Relaxed structures from a DFT study of interstitial W at the perfect screw dislocation in Si (Fd-3m)

They can include metastable forms and reference structures, such as a clean host or a free molecule. Learned potentials proposed many of the starting structures, and made any amorphous part.

The defect in the dipole's cell (Si576W), relaxed in r2SCAN:
577
Lattice="20.3435 -18.8596 1.9249 19.8426 18.8596 -1.9245 0 0 15.3992" pbc="T T T"
Si 28.89 9.827 -0.931
Si 13.277 6.619 -0.661
Si 13.279 8.98 -0.75
Si 26.653 9.093 -0.714
Si 15.502 9.775 -0.587
Si 15.499 12.136 -0.571
Si 24.414 13.01 -0.57
Si 17.77 5.864 -0.475
Si 24.434 5.934 -0.513
Si 19.987 6.677 -0.452
Si 19.978 9.034 -0.502
Si 22.198 9.843 -0.533
Si 22.192 12.202 -0.487
Si 17.72 12.932 -0.465
Si 17.798 3.512 -0.325
Si 17.697 15.288 -0.336
Si 19.908 16.104 -0.297
Si 13.576 -0.454 0.049
Si 26.65 -0.374 0.042
Si 15.745 0.357 -0.031
Si 22.268 0.413 -0.037
Si 32.494 0.364 -0.038
Si 39.067 0.389 0.019
Si 19.836 18.453 -0.026
Si 5.584 0.439 0.085
Si 24.65 -3.508 0.378
Si 13.511 -2.811 0.361
Si 28.736 0.593 0.36
Si 5.478 2.783 0.36
Si 34.536 3.493 0.43
Si 26.87 -2.703 0.51
Si 11.324 -3.697 0.649
Si 32.318 2.684 0.582
Si 7.712 3.504 0.604
Si 11.311 -6.016 0.729
Si 7.708 5.878 0.692
Si 29.15 -6.674 0.8
Si 30.008 6.711 0.904
Si 9.925 9.008 0.94
Si 9.924 6.645 1.03
Si 30.021 9.061 0.956
Si 9.057 -6.675 1.057
Si 31.377 -5.922 1.102
Si 31.386 -3.557 1.145
Si 12.165 9.744 1.143
Si 27.758 6.027 1.2
Si 12.203 2.676 1.339
Si 27.746 3.709 1.283
Si 14.411 5.837 1.312
Si 25.545 9.86 1.257
Si 25.545 12.223 1.311
Si 6.763 -2.664 1.383
Si 16.635 6.633 1.417
Si 23.324 6.711 1.422
Si 16.632 8.986 1.35
Si 23.319 9.068 1.381
Si 18.849 9.799 1.417
Si 14.386 12.892 1.352
Si 4.545 -3.486 1.502
Si 33.601 -2.799 1.478
Si 14.426 3.481 1.474
Si 21.107 5.901 1.486
Si 18.842 12.156 1.454
Si 21.058 12.965 1.458
Si 10.285 -0.548 1.605
Si 18.921 2.731 1.64
Si 25.568 2.799 1.554
Si 21.131 3.545 1.628
Si 21.03 15.319 1.598
Si 33.549 -0.459 1.878
Si 23.339 -0.381 1.934
Si 2.185 0.413 1.921
Si 12.407 0.353 1.881
Si 18.996 0.382 1.919
Si 25.501 0.439 1.883
Si 35.747 0.363 1.945
Si 16.789 -0.432 1.96
Si 6.665 -0.341 2.033
Si 19.159 -16.119 2.198
Si 21.369 -15.306 2.212
Si 21.289 -3.541 2.202
Si 16.844 -2.785 2.185
Si 23.499 -2.726 2.244
Si 21.35 -12.951 2.339
Si 19.097 -6.698 2.337
Si 21.316 -5.895 2.341
Si 14.629 -3.585 2.292
Si 35.664 2.707 2.299
Si 4.353 3.57 2.289
Si 16.89 -12.211 2.39
Si 23.568 -12.15 2.406
Si 16.883 -9.854 2.434
Si 23.569 -9.793 2.434
Si 19.105 -9.054 2.384
Si 14.64 -5.938 2.427
Si 14.666 -13.006 2.493
Si 25.793 -6.635 2.493
Si 28.039 -3.504 2.536
Si 10.157 -2.77 2.517
Si 12.418 -9.075 2.646
Si 25.788 -8.989 2.561
Si 12.423 -6.729 2.643
Si 31.161 3.494 2.622
Si 28.029 -5.872 2.664
Si 8.807 2.863 2.651
Si 31.157 5.861 2.737
Si 28.775 0.595 2.811
Si 8.703 0.558 2.932
Si 28.893 9.844 2.932
Si 32.517 -6.769 3.035
Si 7.936 -5.861 3.049
Si 11.057 5.84 3.024
Si 30.271 -2.81 3.065
Si 28.911 2.891 3.12
Si 13.288 8.962 3.112
Si 7.947 -3.493 3.162
Si 11.057 3.476 3.173
Si 13.288 6.61 3.199
Si 26.663 6.728 3.186
Si 26.663 9.085 3.163
Si 24.443 5.934 3.345
Si 19.971 9.03 3.346
Si 15.515 9.744 3.259
Si 22.191 9.838 3.316
Si 15.52 12.09 3.272
Si 24.407 13.002 3.272
Si 34.724 -3.611 3.392
Si 17.757 5.864 3.374
Si 19.977 6.674 3.396
Si 22.187 12.195 3.361
Si 17.725 12.925 3.387
Si 36.929 -2.795 3.537
Si 3.394 -2.719 3.484
Si 15.565 2.697 3.465
Si 17.782 3.509 3.522
Si 24.466 3.578 3.481
Si 17.708 15.283 3.519
Si 22.257 2.765 3.574
Si 19.91 16.102 3.558
Si 3.226 -0.381 3.836
Si 36.865 -0.447 3.831
Si 26.775 -0.331 3.755
Si 15.61 0.356 3.83
Si 30.397 -0.605 3.945
Si 13.384 -0.458 3.931
Si 20.128 -0.402 3.872
Si 32.512 0.344 3.896
Si 5.394 0.433 3.908
Si 22.325 0.416 3.862
Si 39.068 0.377 3.867
Si 19.805 18.448 3.863
Si 22.485 -16.097 4.114
Si 17.964 -3.568 4.125
Si 20.178 -2.755 4.102
Si 18.035 -15.342 4.161
Si 24.651 -3.489 4.224
Si 13.497 -2.801 4.211
Si 5.463 2.79 4.215
Si 18.011 -12.986 4.293
Si 24.684 -12.937 4.334
Si 20.231 -12.18 4.275
Si 20.226 -9.822 4.311
Si 22.448 -9.019 4.345
Si 15.764 -6.723 4.339
Si 22.446 -6.66 4.29
Si 17.984 -5.923 4.258
Si 26.873 -2.672 4.33
Si 34.52 3.481 4.287
Si 15.765 -9.079 4.377
Si 24.668 -5.853 4.376
Si 32.305 2.67 4.449
Si 13.544 -12.233 4.465
Si 26.907 -12.158 4.497
Si 13.545 -9.88 4.521
Si 26.909 -9.804 4.502
Si 11.263 -3.52 4.465
Si 7.65 3.678 4.492
Si 11.27 -5.893 4.568
Si 7.665 5.996 4.56
Si 29.138 -9.056 4.736
Si 29.144 -6.7 4.651
Si 30.028 6.651 4.731
Si 9.927 9.011 4.792
Si 30.026 9.018 4.791
Si 9.052 -6.655 4.921
Si 31.403 -6.054 4.938
Si 9.918 6.656 4.877
Si 31.413 -3.738 4.952
Si 12.169 9.727 5.008
Si 27.809 5.893 5.061
Si 25.53 9.878 5.103
Si 6.771 -2.694 5.205
Si 12.213 2.646 5.22
Si 27.83 3.52 5.164
Si 14.409 5.827 5.175
Si 16.63 8.988 5.216
Si 23.313 9.067 5.229
Si 25.531 12.231 5.162
Si 14.405 12.832 5.184
Si 4.549 -3.501 5.342
Si 33.593 -2.871 5.325
Si 14.433 3.465 5.337
Si 21.099 5.904 5.332
Si 16.633 6.631 5.277
Si 23.316 6.71 5.269
Si 18.851 9.797 5.27
Si 18.847 12.153 5.307
Si 21.065 12.968 5.31
Si 25.601 2.787 5.406
Si 21.041 15.324 5.448
Si 8.686 0.53 5.454
Si 18.912 2.733 5.481
Si 21.123 3.548 5.468
Si 6.566 -0.371 5.739
Si 18.982 0.382 5.737
Si 25.768 0.453 5.742
Si 33.62 -0.53 5.751
Si 16.789 -0.436 5.758
Si 23.523 -0.366 5.793
Si 35.777 0.334 5.822
Si 2.173 0.408 5.825
Si 12.301 0.323 5.876
Si 16.835 -2.786 6.025
Si 19.151 -16.131 6.053
Si 21.365 -15.32 6.063
Si 14.623 -3.593 6.137
Si 21.31 -3.527 6.056
Si 23.53 -2.713 6.103
Si 4.345 3.566 6.146
Si 21.348 -12.964 6.19
Si 16.884 -12.214 6.243
Si 19.106 -9.051 6.237
Si 19.105 -6.693 6.192
Si 21.327 -5.885 6.195
Si 35.643 2.679 6.155
Si 23.568 -12.161 6.258
Si 16.884 -9.855 6.287
Si 23.565 -9.805 6.283
Si 25.788 -6.663 6.336
Si 14.638 -5.947 6.267
Si 14.663 -13.018 6.352
Si 25.791 -9.025 6.406
Si 12.413 -6.728 6.444
Si 28.009 -3.515 6.36
Si 30.289 -0.63 6.375
Si 8.818 2.753 6.359
Si 12.412 -9.085 6.464
Si 28.01 -5.883 6.507
Si 10.166 -2.879 6.51
Si 31.145 3.473 6.501
Si 31.15 5.847 6.599
Si 30.273 -2.925 6.783
Si 10.266 -0.574 6.783
Si 28.891 9.823 6.762
Si 32.524 -6.796 6.905
Si 7.917 -5.853 6.907
Si 11.041 5.843 6.87
Si 7.916 -3.49 7.041
Si 11.028 3.476 6.997
Si 26.655 6.73 6.98
Si 13.283 8.962 6.978
Si 26.657 9.079 6.981
Si 28.958 2.726 7.084
Si 13.279 6.607 7.055
Si 15.508 9.757 7.126
Si 15.51 12.111 7.147
Si 24.412 13.012 7.132
Si 34.766 -3.696 7.193
Si 17.766 5.87 7.23
Si 24.441 5.926 7.182
Si 19.984 6.679 7.249
Si 19.976 9.035 7.2
Si 22.196 9.843 7.168
Si 22.191 12.201 7.215
Si 17.726 12.921 7.239
Si 3.413 -2.72 7.328
Si 15.584 2.701 7.324
Si 24.455 3.57 7.315
Si 36.931 -2.807 7.386
Si 22.245 2.763 7.409
Si 17.795 3.517 7.375
Si 17.707 15.275 7.369
Si 19.913 16.1 7.405
Si 32.191 0.246 7.573
Si 13.573 -0.453 7.747
Si 36.796 -0.465 7.744
Si 3.363 -0.378 7.69
Si 20.103 -0.406 7.69
Si 15.739 0.361 7.668
Si 22.315 0.41 7.651
Si 39.002 0.368 7.744
Si 19.833 18.45 7.668
Si 26.839 -0.323 7.796
Si 5.588 0.44 7.787
Si 20.171 -2.756 7.945
Si 22.473 -16.098 7.977
Si 18.015 -15.354 8.015
Si 17.956 -3.565 7.971
Si 29.056 0.495 7.984
Si 18.004 -12.997 8.143
Si 20.225 -12.186 8.123
Si 22.454 -6.66 8.141
Si 17.974 -5.922 8.106
Si 24.679 -3.49 8.073
Si 13.509 -2.811 8.061
Si 5.481 2.784 8.061
Si 34.474 3.425 8.146
Si 24.682 -12.939 8.194
Si 20.227 -9.828 8.16
Si 15.757 -9.082 8.227
Si 22.45 -9.019 8.194
Si 15.754 -6.724 8.189
Si 24.679 -5.852 8.223
Si 26.905 -2.673 8.21
Si 13.53 -12.229 8.317
Si 11.322 -3.698 8.348
Si 32.243 2.584 8.327
Si 7.714 3.507 8.305
Si 26.897 -12.142 8.396
Si 13.53 -9.863 8.368
Si 26.902 -9.794 8.379
Si 11.309 -6.016 8.428
Si 7.709 5.881 8.394
Si 29.134 -6.698 8.495
Si 29.134 -9.055 8.588
Si 30.013 6.68 8.574
Si 9.924 9.014 8.643
Si 30.021 9.038 8.638
Si 9.925 6.651 8.733
Si 9.056 -6.678 8.754
Si 31.374 -6.018 8.767
Si 31.386 -3.692 8.773
Si 27.749 3.661 8.935
Si 27.769 5.99 8.883
Si 12.159 9.762 8.859
Si 25.546 9.855 8.95
Si 12.204 2.676 9.042
Si 14.411 5.839 9.027
Si 25.546 12.219 9.007
Si 33.615 -2.981 9.07
Si 6.763 -2.661 9.084
Si 16.635 6.637 9.128
Si 23.326 6.707 9.115
Si 16.63 8.993 9.07
Si 23.32 9.065 9.077
Si 18.85 9.8 9.123
Si 14.38 12.899 9.055
Si 4.545 -3.485 9.204
Si 25.566 2.79 9.248
Si 14.427 3.482 9.182
Si 21.108 5.9 9.182
Si 18.842 12.155 9.162
Si 21.058 12.965 9.162
Si 10.286 -0.547 9.305
Si 18.921 2.731 9.335
Si 21.131 3.544 9.318
Si 21.03 15.319 9.301
Si 33.301 -0.726 9.525
Si 23.38 -0.384 9.629
Si 2.182 0.415 9.614
Si 12.407 0.353 9.581
Si 18.997 0.381 9.603
Si 25.559 0.434 9.581
Si 16.789 -0.434 9.65
Si 6.672 -0.338 9.732
Si 35.522 0.289 9.677
Si 19.13 -16.137 9.91
Si 21.348 -15.314 9.917
Si 21.297 -3.543 9.901
Si 16.841 -2.786 9.882
Si 23.514 -2.731 9.939
W 30.876 -0.056 9.927
Si 21.343 -12.956 10.04
Si 19.095 -6.707 10.036
Si 21.315 -5.899 10.04
Si 14.627 -3.588 9.99
Si 35.59 2.662 10.025
Si 4.356 3.577 9.986
Si 16.864 -12.241 10.092
Si 23.565 -12.146 10.107
Si 16.871 -9.875 10.134
Si 23.577 -9.784 10.133
Si 19.095 -9.067 10.084
Si 14.637 -5.942 10.124
Si 14.635 -13.054 10.196
Si 25.826 -6.601 10.189
Si 28.149 -3.408 10.192
Si 10.156 -2.77 10.216
Si 12.415 -9.085 10.337
Si 25.8 -8.966 10.258
Si 12.42 -6.737 10.339
Si 28.066 -5.8 10.354
Si 8.812 2.866 10.351
Si 31.094 3.492 10.358
Si 31.133 5.862 10.435
Si 30.389 -2.496 10.493
Si 8.708 0.562 10.633
Si 28.894 9.836 10.617
Si 32.503 -6.744 10.748
Si 7.936 -5.862 10.745
Si 11.059 5.847 10.726
Si 28.828 2.898 10.837
Si 13.28 8.991 10.827
Si 7.947 -3.493 10.86
Si 28.684 0.582 10.899
Si 11.061 3.481 10.874
Si 13.285 6.63 10.909
Si 26.664 6.718 10.866
Si 26.664 9.076 10.851
Si 24.442 5.933 11.039
Si 19.974 9.029 11.048
Si 15.506 9.774 10.974
Si 22.194 9.837 11.015
Si 15.5 12.132 10.995
Si 24.41 13.002 10.969
Si 34.718 -3.604 11.08
Si 17.761 5.862 11.077
Si 19.98 6.672 11.095
Si 22.189 12.195 11.061
Si 17.719 12.934 11.09
Si 36.925 -2.798 11.229
Si 3.395 -2.717 11.184
Si 15.568 2.693 11.165
Si 17.785 3.506 11.22
Si 24.455 3.578 11.169
Si 17.696 15.291 11.221
Si 22.248 2.764 11.266
Si 19.905 16.105 11.257
Si 3.235 -0.378 11.526
Si 26.678 -0.388 11.549
Si 36.835 -0.446 11.495
Si 15.612 0.352 11.525
Si 22.304 0.413 11.531
Si 39.05 0.378 11.541
Si 19.818 18.454 11.531
Si 13.385 -0.46 11.629
Si 20.114 -0.407 11.553
Si 5.402 0.438 11.602
Si 32.469 0.642 11.705
Si 22.487 -16.095 11.809
Si 17.963 -3.572 11.821
Si 20.176 -2.759 11.795
Si 17.983 -15.378 11.868
Si 24.666 -3.505 11.918
Si 13.496 -2.803 11.909
Si 5.47 2.797 11.91
Si 17.988 -13.01 11.993
Si 24.689 -12.928 12.032
Si 20.214 -12.196 11.973
Si 20.219 -9.834 12.009
Si 22.443 -9.027 12.043
Si 15.76 -6.726 12.035
Si 22.445 -6.668 11.987
Si 17.98 -5.926 11.954
Si 26.906 -2.717 12.014
Si 34.528 3.566 12.01
Si 15.758 -9.083 12.073
Si 24.67 -5.863 12.072
Si 13.528 -12.24 12.162
Si 26.913 -12.14 12.194
Si 13.536 -9.886 12.216
Si 26.921 -9.781 12.199
Si 11.262 -3.523 12.162
Si 32.287 2.895 12.248
Si 7.656 3.689 12.188
Si 29.159 -6.648 12.337
Si 11.269 -5.896 12.263
Si 30.356 -0.183 12.326
Si 7.671 6.009 12.256
Si 29.149 -9.016 12.431
Si 30.011 6.671 12.431
Si 31.374 -3.509 12.535
Si 9.932 9.039 12.484
Si 30.018 9.031 12.488
Si 9.053 -6.661 12.612
Si 31.383 -5.882 12.601
Si 9.924 6.677 12.572
Si 12.154 9.814 12.699
Si 27.788 5.921 12.767
Si 25.534 9.875 12.796
Si 6.772 -2.693 12.904
Si 12.215 2.646 12.919
Si 27.77 3.558 12.879
Si 14.412 5.826 12.871
Si 16.63 8.993 12.913
Si 23.316 9.067 12.927
Si 25.534 12.229 12.858
Si 14.376 12.939 12.897
Si 4.551 -3.501 13.041
Si 33.582 -2.762 12.984
Si 14.436 3.464 13.035
Si 21.101 5.902 13.03
Si 16.635 6.634 12.976
Si 23.317 6.711 12.965
Si 18.852 9.8 12.97
Si 18.845 12.158 13.006
Si 21.064 12.97 13.008
Si 25.558 2.792 13.111
Si 21.038 15.327 13.146
Si 8.687 0.532 13.153
Si 18.913 2.729 13.179
Si 21.122 3.547 13.167
Si 6.566 -0.37 13.437
Si 33.657 -0.411 13.392
Si 18.978 0.378 13.427
Si 25.62 0.449 13.442
Si 16.787 -0.439 13.453
Si 23.422 -0.377 13.49
Si 2.184 0.413 13.508
Si 35.828 0.38 13.493
Si 12.305 0.322 13.575
Si 19.151 -16.132 13.742
Si 16.834 -2.788 13.722
Si 21.366 -15.319 13.755
Si 14.622 -3.594 13.835
Si 21.307 -3.533 13.751
Si 23.527 -2.722 13.792
Si 35.676 2.722 13.842
Si 4.352 3.571 13.841
Si 21.35 -12.962 13.885
Si 16.899 -12.184 13.941
Si 19.111 -9.041 13.934
Si 19.105 -6.688 13.888
Si 21.325 -5.887 13.89
Si 23.571 -12.157 13.954
Si 16.891 -9.834 13.985
Si 23.57 -9.8 13.981
Si 25.797 -6.651 14.037
Si 14.637 -5.947 13.964
Si 14.679 -12.955 14.056
Si 25.799 -9.014 14.104
Si 12.412 -6.726 14.141
Si 28.018 -3.496 14.072
Si 8.819 2.756 14.056
Si 12.408 -9.083 14.161
Si 28.026 -5.865 14.208
Si 10.167 -2.88 14.209
Si 31.101 3.576 14.256
Si 31.128 5.924 14.323
Si 30.28 -2.869 14.502
Si 10.268 -0.574 14.482
Si 32.492 -6.675 14.589
Si 7.92 -5.857 14.603
Si 11.041 5.848 14.563
Si 7.918 -3.493 14.738
Si 30.426 -0.541 14.658
Si 11.029 3.48 14.692
Si 26.643 6.748 14.69
Si 28.896 2.797 14.806
Si 34.703 -3.558 14.924
Si 3.412 -2.72 15.027
Si 15.587 2.696 15.022
Si 24.442 3.58 15.027
Si 36.92 -2.776 15.084
Si 22.234 2.765 15.115
Si 3.357 -0.378 15.386
Si 20.072 -0.407 15.395
Si 36.884 -0.429 15.394
Si 20.169 -2.757 15.641
Si 22.482 -16.094 15.667
Si 18.043 -15.331 15.705
Si 17.955 -3.564 15.668
Si 18.018 -12.976 15.838
Si 20.236 -12.177 15.819
Si 22.445 -6.665 15.838
Si 17.975 -5.919 15.804
Si 24.688 -12.933 15.891
Si 20.229 -9.821 15.857
Si 15.76 -9.071 15.926
Si 22.45 -9.021 15.892
Si 15.754 -6.716 15.889
Si 24.668 -5.866 15.922
Si 13.53 -12.2 16.024
Si 26.905 -12.132 16.093
Si 13.529 -9.842 16.07
Si 26.911 -9.782 16.078
Si 29.148 -9.038 16.287
